First-principles data

1. Cs2EuF5 in C2/m: r2SCAN meta-GGA ΔE_f -3.46 eV/atom
2. monoclinic Ru(NH3)4(HSO3)2 in No. 14: r2SCAN+rVV10 ΔE_f -0.77 eV/atom
3. hexagonal Sc3Ni2Al4 in No. 174: r2SCAN meta-GGA ΔE_f -0.63 eV/atom
4. monoclinic HfTaO3N in No. 4: r2SCAN meta-GGA ΔE_f -2.94 eV/atom
5. orthorhombic Mn2Co3Zn3 in No. 47: r2SCAN meta-GGA ΔE_f -0.10 eV/atom
6. tetragonal Pt5AgSi in No. 123: r2SCAN meta-GGA ΔE_f -0.32 eV/atom
7. MgO6H12I8 in P-1: r2SCAN+rVV10 ΔE_f -0.91 eV/atom
8. triclinic Cs2AgFe3F12 in No. 2: r2SCAN+U ΔE_f -2.62 eV/atom
9. tetragonal NaPuMoO4(SeO4) in No. 82: r2SCAN meta-GGA ΔE_f -2.07 eV/atom
10. orthorhombic Y3RhB7 in No. 63: r2SCAN meta-GGA ΔE_f -0.65 eV/atom
11. tetragonal Sr2Pt4Zn3Ga in No. 115: r2SCAN meta-GGA ΔE_f -0.80 eV/atom
12. monoclinic HfPdZn11 in No. 12: r2SCAN meta-GGA ΔE_f -0.19 eV/atom